Computed values

Within r²SCAN+rVV10, KTlTe (space group Pnma) is found to have an energy above hull of 10 meV/atom, a cohesive energy of 2.70 eV/atom, a density of 5.57 g/cm³ and a formation energy with spin-orbit coupling of -0.744 eV/atom.